Computed values

When the Pt_i defect in beta-silicon nitride (charge -1, spin 1/2, about C3h symmetry, nucleus: Pt with 9 N at 2.55 to 2.93 Å and 3 Si at 2.58 Å, part of the defect and with the most spin) is calculated with hybrid DFT (HSE06) (remark: transition-metal guests' couplings missed their lab check; this charge is never the stable one; much of the isotropic part may be the PAW potential's error; the orbital term is left out, and may be large), the principal ¹⁹⁵Pt hyperfine value (smallest in size) is 26371 MHz, the principal ¹⁹⁵Pt hyperfine value (middle in size) is 26371 MHz, the principal ¹⁹⁵Pt hyperfine value (largest in size) is 26425 MHz and the core-polarization part of the isotropic ¹⁹⁵Pt hyperfine coupling is 192 MHz.
We ran hybrid DFT (HSE06) on the Pt_Zn defect in zinc oxide (charge +2, spin 1, about C3v symmetry, nucleus: Pt with 5 O at 2.00 to 2.03 Å, part of the defect and with the most spin) (remark: transition-metal guests' couplings missed their lab check; the ground state is unsure; much of the isotropic part may be the PAW potential's error; the orbital term is left out, and may be large) and found that its principal ¹⁹⁵Pt hyperfine value (smallest in size) is -949 MHz, its principal ¹⁹⁵Pt hyperfine value (middle in size) is -949 MHz, its principal ¹⁹⁵Pt hyperfine value (largest in size) is -1779 MHz and its core-polarization part of the isotropic ¹⁹⁵Pt hyperfine coupling is -1012 MHz.
When interstitial Pt in alpha-quartz SiO2 (P3221) (charge +1, spin 1/2, about C2 symmetry, nucleus: Pt with 2 O at 2.05 Å, part of the defect and with the most spin) is calculated with hybrid DFT (HSE06) (remark: transition-metal guests' couplings missed their lab check; much of the isotropic part may be the PAW potential's error; the orbital term is left out, and may be large), the principal ¹⁹⁵Pt hyperfine value (smallest in size) is 6937 MHz, the principal ¹⁹⁵Pt hyperfine value (middle in size) is 7276 MHz, the principal ¹⁹⁵Pt hyperfine value (largest in size) is 8049 MHz and the core-polarization part of the isotropic ¹⁹⁵Pt hyperfine coupling is -1185 MHz.